With DFT (r2SCAN), we obtain for Ag2GaBO4 [I-4] a Voigt–Reuss–Hill shear modulus of 33.11 GPa, a Hill-averaged Young's modulus of 92.67 GPa, an elastic stiffness c11 of 218.2 GPa, an elastic stiffness c12 of 127.1 GPa, an elastic stiffness c13 of 136.3 GPa and an elastic stiffness c33 of 164.7 GPa.
With PET-OMAD-S (machine-learned potential), we obtain for hexagonal TaAu5 [P-62m] a Voigt–Reuss–Hill shear modulus of 56.14 GPa, a Hill-averaged Young's modulus of 153.2 GPa, an elastic stiffness c11 of 280.1 GPa, an elastic stiffness c12 of 158.6 GPa, an elastic stiffness c13 of 134.6 GPa and an elastic stiffness c33 of 282.6 GPa.
Calculations on orthorhombic NiZn5 [Amm2] with SevenNet-l3i5 (machine-learned potential) yield a Voigt–Reuss–Hill shear modulus of 20.68 GPa, a Hill-averaged Young's modulus of 58.11 GPa, a Poisson's ratio from the Hill-averaged bulk and shear moduli of 0.405, a speed of sound (longitudinal, polycrystalline) of 4.071 km s⁻¹, an isotropic aggregate V_S of 1.628 km s⁻¹ and a Debye temperature derived from elastic moduli of 229.6 K.
Calculations on LiAgGa2S4 [I-4] with DFT (r2SCAN) yield a Voigt–Reuss–Hill shear modulus of 23.10 GPa, a Hill-averaged Young's modulus of 61.03 GPa, an elastic stiffness c11 of 78.25 GPa, an elastic stiffness c12 of 43.01 GPa, an elastic stiffness c13 of 48.98 GPa and an elastic stiffness c33 of 72.65 GPa.
With MACE-MPA-0 (machine-learned potential), we obtain for monoclinic Ni2Cu3In5 [Cm] a Voigt–Reuss–Hill shear modulus of 32.64 GPa, a Hill-averaged Young's modulus of 87.07 GPa, a Γ-point frequency of the computational cell's topmost phonon branch of 194.0 1/cm, a Poisson's ratio from the Hill-averaged bulk and shear moduli of 0.334, a speed of sound (longitudinal, polycrystalline) of 3.926 km s⁻¹ and an isotropic aggregate V_S of 1.961 km s⁻¹.
With SevenNet-0 (machine-learned potential), we obtain for orthorhombic Hf3Co2Si2Ge [Cmc2_1] a Voigt–Reuss–Hill shear modulus of 44.82 GPa, a Hill-averaged Young's modulus of 123.3 GPa, a Γ-point frequency of the computational cell's topmost phonon branch of 377.9 1/cm, a formation energy referenced to the Cmcm phases of Hf3Co2Si3 and Hf3Co2Ge3 of 8.234 meV atom⁻¹, a Poisson's ratio from the Hill-averaged bulk and shear moduli of 0.376 and a speed of sound (longitudinal, polycrystalline) of 4.643 km s⁻¹.
With DFT (r2SCAN), we obtain for tetragonal CsRbCd2As2 [P4mm] a Voigt–Reuss–Hill shear modulus of 13.09 GPa, a Hill-averaged Young's modulus of 32.76 GPa, an elastic stiffness c11 of 55.97 GPa, an elastic stiffness c12 of 11.19 GPa, an elastic stiffness c13 of 12.24 GPa and an elastic stiffness c33 of 26.13 GPa.
Calculations on hexagonal TaNb3C2N2 [P-6m2] with PET-OMat-S (machine-learned potential) yield a Voigt–Reuss–Hill shear modulus of 148.6 GPa, a Hill-averaged Young's modulus of 382.6 GPa, an elastic stiffness c11 of 519.5 GPa, an elastic stiffness c12 of 190.2 GPa, an elastic stiffness c13 of 185.8 GPa and an elastic stiffness c33 of 538.8 GPa.